BrI2 [#5], +1% [100] uniaxial strain by MACE-MPA-0+D3(BJ) (machine-learned potential) => volume 41 Å³/atom